DFT results

| compound | symmetry | case | functional | remark | result |
|---|---|---|---|---|---|
| Cs<sub>2</sub>Zn<sub>3</sub>N<sub>2</sub>S | #191 | - | AM05 | - | hole mass (harmonic mean over directions) 0.693 m_e |
| AgAlW2O8 | C2/c | - | PBEsol | - | hole mass (harmonic mean over directions) 1.839 m_e |
| Ba2NF | P-3m1 | +3% biaxial strain in the (0001) plane | PBEsol | - | hole mass (harmonic mean over directions) 2.243 m_e; mean in-plane stress, positive in tension 3.499 GPa |
| PbCdSe<sub>2</sub> | #166 | - | LDA | doubtful: the gap is so narrow that the bands may be inverted | hole mass (harmonic mean over directions) 0.391 m_e |